Computed values

At the HSE level, ullmannite-type IrBiSe shows an a-axis lattice constant of 6.306 Å, a mass density of 12.72 g/cc, an average nearest-neighbour interatomic distance of 2.594 Å and an average distance from Bi to its 4 nearest neighbors of 2.698 Å. When it is measured, a = 6.29 Å (pyrite type, 298 K, ordered) and the density is 12.82 g/cm³ (pyrite type, 298 K, ordered, X-ray density).
At the GGA-PBEsol level, Pb3 S2 Sn2 Te3 (Cm) shows an a-axis lattice constant of 7.542 Å, a b-axis lattice constant of 4.364 Å and a c of 17.95 Å.
According to r²SCAN, Cd1 F1 Ra1 Sb1 (P4/nmm) has an a-axis lattice constant of 4.691 Å and a c of 10.00 Å.
At the r²SCAN level, a Cl dopant on a S site (ClS) (site 1 of 2) in Ba1 S3 Sr2 (Immm) (1/15 substitution) shows a calculated largest spacing between adjacent energy levels near the Fermi level of 2.802 eV and a calculated highest occupied to lowest unoccupied eigenvalue gap of 0.000 eV.
At the GGA-PBEsol level, a neutral Br-site vacancy (VBr) (site 2 of 3) in Br6 Li2 Mn1 Tl1 (P-1) (calculated in a cell of 30 atoms) shows a total magnetic moment per cell of 13 μ_B and a largest atomic spin magnetic moment of 3.988 μ_B.
According to LDA+U, ScGa2CrO6 (R3) has a net magnetization of 0.3 μB/atom.
According to rev-vdW-DF2, a Bi dopant on a Mo site (BiMo) in Mo1 Te8 Ti1 W2 (P1) (1/4 substitution) has a density of electronic states g(E) within roughly 0.4 eV on either side of the Fermi level of 0.453 states/eV per atom.
According to r²SCAN, neutral antisite P on the As sublattice (PAs) (site 1 of 2) in ordered GaP0.75As0.25 (R3m) (calculated in a cell of 48 atoms) has a mean radial shift ⟨Δr⟩ of the defect's first neighbours (negative if inward) of -0.062 Å and a maximum host-atom displacement of 0.065 Å.